DFT results

crystal, symmetry, functional, result
Mo2AlC, No. 160, r²SCAN, ε2 at 0.5 eV excluding the intraband (Drude) term 21; ε2 at 0.75 eV excluding the intraband (Drude) term 15; ε2 at 1 eV excluding the intraband (Drude) term 23; ε2 at 1.25 eV excluding the intraband (Drude) term 31; ε2 at 1.5 eV excluding the intraband (Drude) term 24; ε2 at 2 eV excluding the intraband (Drude) term 16
CsScGe2Br8, No. 147, r2SCAN+rVV10, n(Br 4p) per atom summed over filled states 5.4; VBM-referenced center of mass of the occupied Br 4p partial DOS -1.99 eV